First-principles data

ordered WSe1.5Te0.5 [Pm] by r²SCAN+rVV10 -> average DOS within approximately ±0.2 eV of the Fermi level 0.128 states/eV per atom
Al5Co4Ta [P4/mmm], (101) surface plane, 8.3-Å-thick slab by DFT (LDA) -> work function Φ 4.32 eV